Computed values

optB88-vdW run on MoVTi3C5 [Cm] finished: DOS within ~0.4 eV of E_F = 0.378 states/eV per atom
DFT (LDA) run on In6Ag6Ba [C2/m] finished: DOS within ~0.4 eV of E_F = 0.327 states/eV per atom
DFT (r2SCAN) run on La6Rh10Pt2Ga3As9 [C2], close pair finished: DOS within ~0.4 eV of E_F = 0.581 states/eV per atom
GAM run on ZnAgAu4Mg2 [P4/mmm] finished: DOS within ~0.4 eV of E_F = 0.271 states/eV per atom